First-principles data

Formula & System & Functional & Remark & Leading-edge position of the O K-edge XAS at σ_abs = 0.25 Mb [eV] & Centroid energy of the O K-edge absorption spectrum between 528 and 548 eV [eV] & O K-edge XAS peak position (1st of 2 peaks) [eV] & O K-edge absorption peak energy (2nd of 2 peaks) [eV] \\
\hline
low-density amorphous InGaZnO4 (5.24 g/cm³) & O atom (of a hydroxyl; neighbours Zn at 1.90 Å (which has 4 O), In at 2.14 Å (5 O); H at 0.972 Å; 0.97 Å from the defect) at interstitial H (charge +1; as a hydroxyl; nearest metals Zn at 2.5 Å, In at 2.7 Å, Zn at 3.0 Å, Zn at 3.1 Å and Ga at 3.4 Å), 1 eV smearing, energy calibration from the experimental ZnO peak position & r²SCAN with a full core hole & such values missed their lab check; a learned potential made the glass; includes a lasting rearrangement of the glass & 533.32 & 539.23 & 537.5 & 545.1 \\